r2SCAN run on SiO2(amorphous)/HfO2(largely crystalline) with a layer of 75% Ta–25% Lu mixed oxide (remark: a learned potential made the glass) finished: threshold voltage shift = 0.035 V, thickness added by the inserted layer = 3.111 Å, formation energy per cation from the crystalline oxide = 0.155 eV
r2SCAN run on TiSi2 in contact with GaN(000-1) finished: energy per unit interface area = 1.36 J/m^2
r²SCAN+rVV10 run on LaTe(100) (Fm-3m) on HfSiO4(110) (I4_1/amd) finished: minimum interfacial distance = 2.50 Å, dipole-induced potential shift at the interface = -0.68 eV
r²SCAN+rVV10 run on Ag(100) (Fm-3m) on Ge(100) (Fd-3m) finished: minimum interfacial distance = 2.66 Å, dipole-induced potential shift at the interface = -0.27 eV
r²SCAN+rVV10 run on TiN(001)/polar orthorhombic hafnia-structured ZrO2(110) interface finished: film–substrate separation = 2.04 Å
r2SCAN run on Pd/SiO2 interface (remark: a learned potential made the glass) finished: EWF = 4.822 eV, separated-electrode WF = 4.945 eV, unrelaxed work of separation = 0.478 J/m^2
r2SCAN run on S_Si at the TiSi(001)/Si(111) interface, 1.95×10¹⁴ per cm² (remark: the contact is strongly strained; a lone dopant may differ; an idealized interface; this method failed its lab check) finished: energy of segregation to the interface from within TiSi = -1.21 eV
r²SCAN+rVV10 with HSE06 band edges run on Sb2Te3 on MgPSe3 finished: Ec(Sb2Te3) - Ec(MgPSe3) = -0.886 eV